Computed values

- Pb6Te3Se2S (space group Pmm2): GAM reciprocal of the direction-averaged inverse hole effective mass 0.243 m_e
- InGa3PAs3 (space group #1), Sn-on-Ga substitution (next to 3 As and 1 P), 1 in 12: r2SCAN+rVV10 (remark: doubtful) ΔE_sub 1.46 eV
- Ag5Al6 (space group #12), Ge-on-Al substitution (next to 2 Ag and 10 Al), 1 in 18: DFT (PBEsol) ΔE_sub 0.25 eV
- MnFeCo2Ni4 (space group #99), neutral Fe vacancy, 32-atom cell, from the pure elements: r2SCAN meta-GGA formation energy 2.31 eV
- ScAgGa(100) slab (space group #71), 4.5 Å film: vdW-DF2 (remark: doubtful: it includes the strain energy of another functional's geometry) surface formation energy 0.79 J/m^2
- potassium monophosphide(100) slab (space group #19), 15.0 Å film: PBEsol+D3(BJ) ionisation energy 2.48 eV
- LaNb2O6(010) slab (space group #12), 8.1 Å film: HSE06 hybrid DFT (remark: doubtful: it includes the strain energy of another functional's geometry) surface formation energy 0.77 J/m^2
- CuAuSn (space group #216), neutral Sn-on-Au antisite, 24-atom cell, from the pure elements: WC (remark: doubtful: it includes the strain energy of another functional's geometry) formation energy -0.14 eV
- Hg2ZnSTe2 (space group #119): r2SCAN+D3(BJ)-ATM atomic volume 29.5 Å³ per atom
- ordered SnS1.5Se0.5 (space group #12), sheet, 2 layers: r2SCAN+D3(BJ) conduction band minimum below the vacuum level 5.19 eV
- TaW4N5 (space group P-6m2), neutral Ta vacancy, 40-atom cell: r2SCAN+SOC density of states N(E) averaged over approximately E_F ± 0.4 eV 0.409 states/eV per atom
- Fr4TlF5 (space group I4), neutral F vacancy (5-fold site), 40-atom cell: HSE06 hybrid DFT calculated widest DOS gap near the Fermi level E_F 3.645 eV, calculated occupied-unoccupied gap 1.332 eV, total spin moment per cell 1 Bohr magnetons, maximum spin magnetic moment on a single atom 0.213 Bohr magnetons
- ScSH(11-20) slab (space group #187), 3.5 Å film: WC ionisation energy 6.01 eV
- Rh4Cu5 (space group #139): r2SCAN meta-GGA atomic volume 12.7 Å³ per atom
- InSb3S6 (space group P21/m): HSE06+D3(BJ) calculated band gap E_g 1.04 eV
- Hf3MnIr2 (space group P4/mmm), (110) surface, 4.6 Å film: HSE03 (remark: doubtful) density of states N(E) averaged over approximately E_F ± 0.2 eV 0.717 states/eV per atom, spin polarisation near the Fermi level -12.59 %
- ordered ZnS0.5Se0.5 (space group #1), neutral Zn-on-Se antisite (site 2 of 3), 36-atom cell: r2SCAN meta-GGA average outward displacement of the defect's nearest neighbors 0.029 Å, maximum displacement of a host atom from its unrelaxed position 0.128 Å
- ordered BeSe0.25Te0.75 (space group #115): DFT (PBEsol) calculated widest DOS gap near the Fermi level E_F 1.745 eV, calculated occupied-unoccupied gap 1.745 eV
- AuCu5(100) slab (space group #65), 5.5 Å film: r2SCAN+SOC work function 4.69 eV
- AgCu7 (space group #65), Au-on-Ag substitution, 1 in 4: r2SCAN meta-GGA ΔE_sub -0.54 eV
- Rh3Zn (space group #139): HSE12s density of states N(E) averaged over approximately E_F ± 0.4 eV 0.549 states/eV per atom
- palladium(II,IV) fluoride(10-10) slab (space group #150), 15.6 Å film: DFT (PBEsol) surface formation energy 0.34 J/m^2
- Ca3Ag2Al9 (space group #12), neutral Ca self-interstitial, 28-atom cell: MS-PBEl density of states N(E) averaged over approximately E_F ± 0.4 eV 0.335 states/eV per atom
- TaRuRhGe, (100) film, about 8 Å thick: DFT (PBEsol) work function 4.64 eV
- Ag2SO3 (space group P21/c), (001) surface, 4.7 Å film: HSE06 hybrid DFT conduction band minimum below the vacuum level 2.91 eV
- Ni7Au2 (space group #162), Pt-on-Ni substitution (next to 6 Au and 6 Ni), 1 in 21: DFT-LDA (remark: doubtful: it includes the strain energy of another functional's geometry) ΔE_sub 0.28 eV
- Cs2AgAuTe2 (space group #187), Ba-on-Cs substitution, 1 in 8: optB88-vdW (remark: doubtful: it includes the strain energy of another functional's geometry) ΔE_sub -0.50 eV
- TaNi7 (space group #187), Cu-on-Ni substitution (site 1 of 3), 1 in 21: optB88-vdW density of states N(E) averaged over approximately E_F ± 0.4 eV 1.248 states/eV per atom
- Sr3Au2SnPb3 (space group Cm): SOGGA formation energy per atom -0.52 eV atom⁻¹
- Zn3In2Se6 (space group #146): PET-OMat-S+D3(BJ) (machine-learned potential) elastic constant C44 17.21 GPa, Poisson's ratio (Voigt–Reuss–Hill average) 0.283, longitudinal sound speed in the polycrystalline material 3.636 km/s, v_t (polycrystal) 2.002 km/s, Debye temperature Θ_D from the average sound velocity 226.3 K
- Hf4IrAs(101) slab (space group #124), 8.4 Å film: DFT-LDA (remark: doubtful: the differences between the cells may be largely numerical noise or rounding) work function 4.05 eV
- Zr4PtGa3 (space group #25), neutral Ga-on-Pt antisite, 32-atom cell: HSE12s density of states N(E) averaged over approximately E_F ± 0.4 eV 0.562 states/eV per atom